First-principles data

FeCo3 intermetallic [Pmma]
functional: r²SCAN+SOC
MCA constant: 0.094 MJ/m³
magnetic anisotropy energy (MAE): 0.0065 meV per magnetic atom
upper limit of the energy product: 178 kJ/m³

V3MnRu2 intermetallic [P4/mmm]
functional: r²SCAN+SOC
MCA constant: -0.40 MJ/m³
magnetic anisotropy energy (MAE): -0.050 meV per magnetic atom

cobalt iron selenide (CoFeSe4) [P2_1/c]
functional: r²SCAN+SOC
MCA constant: 0.10 MJ/m³
magnetic anisotropy energy (MAE): 0.064 meV per magnetic atom

Na2Mn2TiSe6 [C2/m]
functional: r²SCAN+SOC
MCA constant: 0.20 MJ/m³
magnetic anisotropy energy (MAE): 0.16 meV per magnetic atom

full-Heusler GaNbFe2
functional: r²SCAN+SOC
MCA constant: 0.34 MJ/m³
magnetic anisotropy energy (MAE): 0.058 meV per magnetic atom

LaSc3Fe intermetallic [Pm-3m]
functional: r²SCAN+SOC
MCA constant: -0.19 MJ/m³
magnetic anisotropy energy (MAE): -0.15 meV per magnetic atom

Fe2NiGe2 [Pmma]
functional: r²SCAN+SOC
MCA constant: 0.38 MJ/m³
magnetic anisotropy energy (MAE): 0.078 meV per magnetic atom

copper nickel palladium selenide (CuNiPdSe4) [Imma]
functional: r²SCAN+SOC
MCA constant: 0.096 MJ/m³
magnetic anisotropy energy (MAE): 0.081 meV per magnetic atom

V2CoAl [I4/mmm]
functional: r²SCAN+SOC
MCA constant: 0.012 MJ/m³
magnetic anisotropy energy (MAE): 0.0037 meV per magnetic atom

Sc2MnFe3 intermetallic [P6_3/mmc]
functional: r²SCAN+SOC
MCA constant: 0.42 MJ/m³
magnetic anisotropy energy (MAE): 0.059 meV per magnetic atom

FeCoPt2 [Pmm2]
functional: r²SCAN+SOC
MCA constant: 0.79 MJ/m³
magnetic anisotropy energy (MAE): 0.13 meV per magnetic atom
μ₀H_K: 1.5 T

V5MoCr4 intermetallic [P4/mmm]
functional: r²SCAN+SOC
MCA constant: -0.098 MJ/m³
magnetic anisotropy energy (MAE): -0.0089 meV per magnetic atom